Computed values

We ran r²SCAN on HgGe2O5 in P-1 and found that its electron effective mass is 0.25 m₀.